Simulation summary

When the S knock-on in WS2 (2H form, one trajectory with 9.09 eV transferred to an atom bound to 3 tungsten atoms, supercell of 150 atoms at 0 K on the r2SCAN+rVV10 lattice, initial momentum approx. 3° off [000-1] and 128° off the direction toward a bonded neighbour, its line passing 0.2 Å from the W site 4.7 Å further on) is calculated with r2SCAN molecular dynamics, the time of maximum potential energy is 122.1 fs, the PKA displacement at the potential energy maximum is 1.85 Å, the d_min(S–S) reached in the cell is 1.87 Å, the minimum S–W distance reached in the cell is 2.22 Å and the d_min(W–W) reached in the cell is 2.93 Å.